First-principles data

Q: What does DFT-r2SCAN give for monoclinic Hf2 Te1 in C2/m?
A: The theoretical density is 11.15 g/cm3, the energy above the lowest-energy combination of other phases is 18 meV atom⁻¹, the E_coh is 5.56 eV per atom and the DOS at EF is 0.59 per eV per atom.

Task: estimate the DFT-r2SCAN result for orthorhombic Lu1 Pt1 Si1 in Pnma.
Answer: theoretical density 12.44 g/cm3, energy above the lowest-energy combination of other phases -43 meV atom⁻¹, E_coh 6.16 eV per atom and DOS at EF 0.35 per eV per atom

Task: estimate the DFT-r2SCAN result for rhombohedral Al3 Ni4 Ta1 in R-3m.
Answer: theoretical density 8.25 g/cm3, energy above the lowest-energy combination of other phases 46 meV atom⁻¹, E_coh 5.20 eV per atom and DOS at EF 0.51 per eV per atom

Task: estimate the DFT-r2SCAN result for trigonal In1 Mg2 Sr3 in P-3m1.
Answer: theoretical density 3.35 g/cm3, energy above the lowest-energy combination of other phases 48 meV atom⁻¹, E_coh 2.10 eV per atom and DOS at EF 0.65 per eV per atom

Task: estimate the r2SCAN+rVV10 result for trigonal In2 O9 Sc4 in P-3c1.
Answer: theoretical density 5.12 g/cm3, energy above the lowest-energy combination of other phases 42 meV atom⁻¹ and E_coh 6.39 eV per atom

Task: estimate the DFT-r2SCAN result for Ag8Sn3 in C2/m.
Answer: theoretical density 9.62 g/cm3, energy above the lowest-energy combination of other phases 54 meV atom⁻¹, E_coh 2.92 eV per atom and DOS at EF 0.32 per eV per atom

Q: What does r2SCAN+rVV10 give for PdTe5 in P2/m?
A: The theoretical density is 7.19 g/cm3, the energy above the lowest-energy combination of other phases is 29 meV atom⁻¹, the E_coh is 2.97 eV per atom and the DOS at EF is 0.38 per eV per atom.

Q: What does r2SCANh give for monoclinic Mo2 O6 W1 in P21/c?
A: The theoretical density is 7.98 g/cm3 and the energy above the lowest-energy combination of other phases is 12 meV atom⁻¹.

Q: What does r2SCAN+U give for CrGeO4 in Cmmm?
A: The theoretical density is 5.51 g/cm3, the energy above the lowest-energy combination of other phases is 35 meV atom⁻¹ and the DOS at EF is 0.08 per eV per atom.

Q: What does DFT-r2SCAN give for monoclinic Cu1 La1 S1 Te1 in P21/c?
A: The theoretical density is 6.33 g/cm3, the energy above the lowest-energy combination of other phases is -10 meV atom⁻¹ and the E_coh is 4.77 eV per atom.

Task: estimate the DFT-r2SCAN result for monoclinic C3 Cr2 Ti2 in C2/m (no spin).
Answer: theoretical density 5.36 g/cm3 and DOS at EF 0.694 per eV per atom

Q: What does r2SCAN+U give for tetragonal O3 Pb1 V1 in P4mm?
A: The theoretical density is 7.42 g/cm3 and the energy above the lowest-energy combination of other phases is 15 meV atom⁻¹.